Computed values

Hf3Zn2In [P4/mmm], -0.5% uniaxial strain along [001]
functional: HSE06
minimum optical phonon frequency ω_min at the Γ point (imaginary modes negative): 60.88 1/cm

Ga3Fe2Mn [Cmmm]
functional: r²SCAN+rVV10
N(E) within ~0.4 eV of EF: 0.391 states/eV per atom
largest local magnetic moment (spin contribution): 3.303 μB

Sc2LaNO2 [P-3m1]
functional: r2SCAN
atomic volume: 12.9 A^3/atom

Mo2BaK2O8 [R-3m], uniaxial strain ε = -2% along [1-100]
functional: MACE-MPA-0+D3(BJ) (machine-learned potential)
strain energy: 0.670 meV atom⁻¹
σ_uniaxial (tensile > 0): -0.589 GPa